Computed values

formula & system & theory & distance between N and its nearest neighbor Bi in the -1 charge state [Å] & off-center displacement of N (charge state -1) [Å] \\
\hline
rhombohedral Bi$_{2}$Se$_{3}$ & nitrogen incorporated on the selenium sublattice, 6c Wyckoff site, 3 Bi neighbors, mean distance 2.85 Å & r2SCAN+rVV10 & 2.24 & 0.73 \\